r²SCAN ΔSCF on r²SCAN+rVV10 geometries run on amorphous HfO2 with 6.7 F per nm², C atom (bonded to 2 H, C and Al, and to Hf of the surface) of intact adsorbed AlEt3, coverage 0.84 per nm² (remark: its lab check passed, but had no case like this; one small patch, and a learned potential made the glass; the surface is metastable, as it has a lower form) finished: C 1s binding energy (referenced to the vacuum level of the adsorbate-free surface, calibrated to one measured line) = 289.19 eV